Computed values

BeZn4Te5 (R3m) was studied in DFT-PBEsol, where its mean electron effective mass equals 0.11 electron masses. Cd3GeN (Pm-3m) was studied in PET-MAD-S 1.6 (machine-learned potential), where its lowest optical phonon at the zone centre (negative if imaginary) equals 26.55 cm⁻¹. Within DFT (LDA), Sn2Te3 (P-3m1) is found to have a density of states within about 0.2 eV of the Fermi level of 0.469 states/eV per atom. FrRbK2OBr2 (I4mm) (on the lattice of FrRbK2OI2) was studied in DSH, where its calculated band gap equals 4.29 eV. Within PET-MAD-S 1.6 (machine-learned potential), Ga5AgS8 (F-43m) is found to have a volume of 19.2 Å³ per atom. Al4GaN3O3 (Pmm2) was studied in DFT-r2SCAN, where its mean distance from Ga to its 4 nearest neighbours equals 1.959 Å. Within DFT-r2SCAN, ZrRuTe (F-43m) is found to have a mean electron effective mass of 0.45 electron masses. Within optB86b-vdW, CaCo2O6 (P-31m) (+2.25% axial strain in the [11-20] direction) is found to have a density of states within about 0.2 eV of the Fermi level of 0.546 states/eV per atom, a spin polarisation near the Fermi level of -92.10 % and a largest spin moment on one atom of 1.077 μB. MnCu (P4/mmm) (with the lattice vectors of MnPd) was studied in DFT-PBEsol, where its mean distance to the nearest neighbour equals 2.671 Å and its mean distance from the Cu site to its 12 nearest neighbours equals 2.704 Å. AuNiSn4 (P4/mmm) was studied in TM, where its density of states within about 0.4 eV of the Fermi level equals 0.443 states/eV per atom. Within DFT-PBEsol, Ta2W2Cu (C2/m) is found to have a volume of 15.8 Å³ per atom. Within MACE-MPA-0 (machine-learned potential), AgGaCl4 (I-4) is found to have a formation energy of -1.08 eV per atom. Cu6MgAl (Fm-3m) (with the lattice vectors of Pt6MgAl) was studied in DFT-PBEsol (remark: without LO-TO splitting), where its highest zone-center phonon frequency equals 247 cm⁻¹. Within SevenNet-0+D3(BJ) (machine-learned potential), SnBr2I2 (C2/c) is found to have a formation energy of -0.85 eV per atom. Within DFT-r2SCAN, Sc5AlN6 (Pmmm) is found to have a calculated smallest direct gap of 0.570 eV. Within HISS+SOC, In3AlAs4 (P3m1) (on the lattice of In3AlP4) is found to have a calculated band gap of 1.81 eV. Within DFT-PBEsol, TaCo3Zn2 (P4/mmm) is found to have a bulk modulus of 201 GPa. Ga2PN (P4/mmm) was studied in LDA (VWN), where its calculated band gap equals 0.00 eV. Within DFT-PBEsol, InAl3Ga2N6 (Cm) (biaxial ε∥ = +1.5%, (001) plane) (remark: without LO-TO splitting) is found to have a highest zone-center phonon frequency of 713 cm⁻¹. CaLaIn4 (Imm2) (-3% axial strain in the [100] direction) was studied in BEEF-vdW, where its volume equals 28.9 Å³ per atom. Mg2ZnCd3O6 (P1) was studied in WC, where its formation energy equals -1.68 eV per atom. VW3 (P4/mmm) was studied in HSE12, where its volume equals 15.1 Å³ per atom. Within r²SCAN+D3(BJ), Ba4RhAsBr2 (P2/m) (remark: doubtful) is found to have a hole mass (harmonic mean over directions) of 1.328 m_e. Within PBE0, GaAl2BN4 (I-4) (under an applied pressure of 6 GPa) is found to have a calculated band gap of 5.09 eV.